First-principles data

Within DFT (PBEsol), a random distribution of Sc on the Al sublattice of Al$_2$Sc intermetallic (Fd$\bar{3}$m) (5.9 per 100 lattice sites, or 9% of the Al sites) is found to have a typical distance from Sc to the nearest Sc of 3.20 Å, a typical distance from Sc to the nearest Al of 3.09 Å and a typical distance from Al to the nearest Al of 2.65 Å.